{"compound": "adsorbate-free Si(100) with buckled Si-Si dimers in a p(2×2) arrangement", "system": "surface Si atom (bonded to 3 Si, and to Si of the adsorbate; 0.3 Å below the adsorbate-free surface's top heavy atom) beside reacted SiF4 (split into F3Si (on Si) and F (on Si)), coverage 0.85 per nm²", "method": "r2SCAN ΔSCF on r2SCAN+rVV10 geometries", "remark": "its lab check passed, but had no case like this; other products may be lower", "Si 2p3/2 XPS binding energy referred to the vacuum level of the surface before adsorption and calibrated to a single measured peak [eV]": 104.51, "Si 2p3/2 binding energy shift relative to the substrate peak [eV]": 0.27, "Si 2p3/2 XPS shift due to initial-state effects, measured from the substrate's own peak [eV]": 0.09, "core-hole screening contribution to the Si 2p3/2 BE shift relative to the substrate signal [eV]": 0.18}
{"compound": "dried amorphous SiO2 surface with strained, exposed Si and a free OH density of 1.4 nm⁻²", "system": "surface Si atom (bonded to 3 O, and to N of the adsorbate; 1.0 Å below the adsorbate-free surface's top heavy atom) beside reacted trisilylamine (split into H6NSi2 (on Si) and SiH3 (on O)), coverage 0.69 per nm²", "method": "r2SCAN ΔSCF on r2SCAN+rVV10 geometries", "remark": "its lab check passed, but had no case like this; one small patch, and a learned potential made the glass; the surface is metastable, as it has a lower form; other products may be lower", "Si 2p3/2 XPS binding energy referred to the vacuum level of the surface before adsorption and calibrated to a single measured peak [eV]": 108.75, "Si 2p3/2 binding energy shift relative to the substrate peak [eV]": -0.06, "Si 2p3/2 XPS shift due to initial-state effects, measured from the substrate's own peak [eV]": 0.11, "core-hole screening contribution to the Si 2p3/2 BE shift relative to the substrate signal [eV]": -0.17}